crystal  space group  case  functional  surface energy [J/m²]
dysprosium platinum silicide (DyPt3Si2)  C2/m  (1 1 -3) surface plane  DFT (r2SCAN)  1.32